[PBE+D3(BJ)] trigonal Pt3SSe3Te2 in P3m1, biaxially strained by +1.5% in the (0001) plane, cell otherwise fixed (remark: doubtful): electronic DOS in a window of about ±0.2 eV centered on the Fermi energy = 0.299 states/eV per atom